{"compound": "orthorhombic Au2O7Se2", "space_group": "Pba2", "method": "rev-vdW-DF2", "volumetric mass density [g/cc]": 6.79, "decomposition energy (negative if stable) [meV per atom]": 6}
{"compound": "orthorhombic CuGeAsSe", "space_group": "Pca21", "method": "r²SCAN+rVV10", "volumetric mass density [g/cc]": 5.61, "decomposition energy (negative if stable) [meV per atom]": 7, "cohesion energy [eV/atom]": 3.66}
{"compound": "monoclinic Zr7N8", "space_group": "C2/m", "method": "r²SCAN+rVV10", "volumetric mass density [g/cc]": 6.61, "decomposition energy (negative if stable) [meV per atom]": 1, "cohesion energy [eV/atom]": 7.31, "electronic density of states at the Fermi level N(EF) [per eV per atom]": 0.20}
{"compound": "monoclinic Al3GaN4", "space_group": "Pm", "method": "r²SCAN", "volumetric mass density [g/cc]": 4.03, "decomposition energy (negative if stable) [meV per atom]": 4, "cohesion energy [eV/atom]": 5.48}
{"compound": "orthorhombic Al6Co", "space_group": "Cmcm", "method": "GGA-PBEsol", "volumetric mass density [g/cc]": 3.55, "decomposition energy (negative if stable) [meV per atom]": 67, "electronic density of states at the Fermi level N(EF) [per eV per atom]": 0.49}
{"compound": "hexagonal Ta2Se", "space_group": "P63/mmc", "method": "r²SCAN+rVV10", "volumetric mass density [g/cc]": 13.40, "decomposition energy (negative if stable) [meV per atom]": 252, "cohesion energy [eV/atom]": 6.74, "electronic density of states at the Fermi level N(EF) [per eV per atom]": 0.46}
{"compound": "InSb2Te", "space_group": "P4/mmm", "method": "r²SCAN+rVV10", "volumetric mass density [g/cc]": 6.91, "decomposition energy (negative if stable) [meV per atom]": 74, "cohesion energy [eV/atom]": 2.83, "electronic density of states at the Fermi level N(EF) [per eV per atom]": 0.48}
{"compound": "monoclinic ScTe3", "space_group": "P21/m", "method": "r²SCAN+rVV10", "volumetric mass density [g/cc]": 5.94, "decomposition energy (negative if stable) [meV per atom]": 99, "cohesion energy [eV/atom]": 3.73, "electronic density of states at the Fermi level N(EF) [per eV per atom]": 0.29}